the reaction SiH3CH3* → CH3* + SiH3* on Si-terminated tetragonal MoSi2(112) precovered with 8.1 Cl per nm² (1.24 nm² cell) was studied in optB88-vdW//rev-vdW-DF2 (remark: not checked against measurements; the surface itself rearranges; the layer rearranges into a higher form than its reference, and a lower one may exist; the layer has a lower arrangement that the search missed; may include a further rebuilding of the surface), where its reaction energy relative to isolated adsorbed species, without coadsorbate interactions equals 0.93 eV.

adsorbed Si3H8 reacting with adsorbed Cl to give adsorbed SiH3SiH2SiH2 plus adsorbed HCl on the Si-terminated (10-12) surface of NbSi2 precovered with 9.1 Cl per nm² (1.53 nm² surface supercell) was studied in rev-vdW-DF2 (remark: not checked against measurements; the surface itself rearranges; an adsorbed state may be short-lived; it may split as it lands; the layer rearranges into a higher form than its reference, and a lower one may exist; the layer rearranges into a lower form than its reference; the layer has a lower arrangement that the search missed; the search may have missed a lower arrangement of the layer; may include a further rebuilding of the surface), where its reaction energy relative to isolated adsorbed species, without coadsorbate interactions equals 0.40 eV.

the step CH4* → CH3* + H* on CH3-precovered CoSi(100) (Co/Si termination, 6.8 CH3 nm⁻²) (1.17 nm² surface supercell) was studied in optB88-vdW//rev-vdW-DF2 (remark: not checked against measurements; the layer rearranges into a higher form than its reference, and a lower one may exist), where its reaction energy relative to isolated adsorbed species, without coadsorbate interactions equals 0.89 eV.

Within r2SCAN+rVV10//rev-vdW-DF2, the reaction HN(CH3)2* → N(CH3)2* + H* on Al/Cu-terminated θ-CuAl2(101) (remark: not checked against measurements) is found to have a reaction energy relative to isolated adsorbed species, without coadsorbate interactions of -0.32 eV.

the reaction cyclo[CH(SiH3)CHCHCHCH]* → cyclo[CH(SiH2)CHCHCHCH]* + H* on Si-terminated ZrSi2(021) (axes c < a < b) was studied in optB88-vdW//rev-vdW-DF2 (remark: not checked against measurements), where its reaction energy relative to isolated adsorbed species, without coadsorbate interactions equals -0.66 eV.

Within RPBE//r2SCAN+rVV10, the reaction O-Ta(NMe2)4* → O-TaH(NMe2)3* + MeN=CH2 (β-hydride elimination; following O-H* + Ta(NMe2)5 → O-Ta(NMe2)4* + HNMe2; the grafted Ta is bonded to one O of the surface) on α-cristobalite SiO2(101) with a single-silanol density of 4.9 nm⁻² (1.63 nm² surface cell) (remark: not checked against measurements) is found to have a reaction energy ΔE with the products at infinite separation of 1.19 eV, a ΔE_r (to separated products, best site found) of 0.91 eV, a surface reaction energy before desorption of the gaseous product of 1.70 eV and an energy change on desorption of the product molecule (adsorbed → gas) of -0.51 eV.

Within HSE06-D3(BJ)//r2SCAN+rVV10, the reaction SiH3* → SiH2* + H* (decomposition of an adsorbed fragment; the group's H moves to a surface Ga atom that is two bonds from its site, and its Si atom bonds to a surface P atom that is three or more bonds from its site) at two bonded surface atoms (Ga-SiH3 and P-H) on otherwise clean GaP(110) (1.25 nm² surface cell) (remark: not checked against measurements) is found to have a ΔE of -0.07 eV and a reaction energy (to the product, at the best site found) of -0.21 eV.

Within r2SCAN+rVV10//rev-vdW-DF2, the reaction Si(CH3)2(OCH(CH2N(CH3)2)(CH3))* → Si(CH3)(OCH(CH2N(CH3)2)(CH3))* + CH3* on Ni(111) (remark: not checked against measurements) is found to have a reaction energy relative to isolated adsorbed species, without coadsorbate interactions of 0.02 eV.

Within rev-vdW-DF2, the reaction Ir(MeCp)(cod)* + O* → Ir(cyclo[CH2CH2CHCHCH2CHCHCH])(MeCp)* + OH* on Ir(100) (cod: 1,5-cyclooctadiene) (remark: this method puts whole depositions too far uphill; an adsorbate's ring lies on the surface, and has nearly left its metal; close to its periodic image, so may depend on the cell's size) is found to have a reaction energy relative to isolated adsorbed species, without coadsorbate interactions of -3.41 eV.

Within r2SCAN+rVV10//rev-vdW-DF2, the reaction Al(acac)(CH3)* → Al(CH3)* + acac* on Al/Cu-terminated η2-CuAl(001) (axes b < c < a) (acac: acetylacetonate) (remark: this method puts whole depositions too far uphill) is found to have a reaction energy relative to isolated adsorbed species, without coadsorbate interactions of 1.49 eV.

Within r2SCAN+rVV10//rev-vdW-DF2, the surface reaction N2H4(ads) → 2 NH2(ads) on Ru(10-15) with 1.8 preadsorbed acetylacetonate ligands per nm² (1.69 nm² cell, acac: acetylacetonate) (remark: not checked against measurements) is found to have a reaction energy relative to isolated adsorbed species, without coadsorbate interactions of -2.30 eV.

Within HSE06-D3(BJ)//r2SCAN+rVV10 with a ωB97M-V cluster correction, the etch step (*Ge)2(*GeH)Ge(OH) + HBr(g) → (*Ge)2GeBr(OH) + *GeH2 (HBr breaking the Ge-Ge dimer bond) on (100)-oriented germanium (2×1 surface, 1 OH + 1 H on each dimer, all OH on one side of the dimer row) (at the Ge that loses its 2.51 Å bond, starting from O at 1.80 Å and Ge at 2.44, 2.45, 2.51 Å, 1.28 nm² surface cell) (remark: not checked against measurements) is found to have a product energy relative to the separated reactants of -0.87 eV.